AsCdFSr (P4/nmm, no. 129); r2SCAN; shortest Sr–F bond length 2.51 angstrom; shortest Cd–As bond length 2.77 angstrom
C14H20BClFeOSn (P-1, no. 2); r2SCAN+rVV10; shortest H–C bond length 1.08 angstrom; shortest B–O bond length 1.39 angstrom; C–C nearest-neighbor distance 1.42 angstrom; shortest Fe–C bond length 2.03 angstrom; shortest Sn–C bond length 2.12 angstrom; shortest Sn–Cl bond length 2.47 angstrom
AgAuLa (Immm, no. 71); r2SCAN; Ag–Ag nearest-neighbor distance 2.71 angstrom; shortest Ag–Au bond length 2.75 angstrom; shortest La–Au bond length 3.31 angstrom
Ba2GePt (P2_1/m, no. 11); r2SCAN; shortest Pt–Ge bond length 2.54 angstrom; shortest Ba–Pt bond length 3.18 angstrom
C13H14N2O4 (P-1, no. 2); r2SCAN+rVV10; shortest H–O bond length 0.99 angstrom; shortest H–N bond length 1.03 angstrom; shortest C–H bond length 1.08 angstrom; shortest C–O bond length 1.21 angstrom; shortest C–N bond length 1.28 angstrom; C–C nearest-neighbor distance 1.38 angstrom
La3YMg2 (P2/m); r2SCAN; shortest La–Mg bond length 3.41 angstrom; Y–Y nearest-neighbor distance 3.62 angstrom
H5NTh3 (C2/c, no. 15); r2SCAN; shortest N–Th bond length 2.29 angstrom; shortest H–Th bond length 2.38 angstrom
C2H10Cl4CuN2 (P21/c); r2SCAN+rVV10; shortest N–H bond length 1.03 angstrom; shortest H–C bond length 1.09 angstrom; shortest H–Cl bond length 2.17 angstrom; shortest Cu–Cl bond length 2.30 angstrom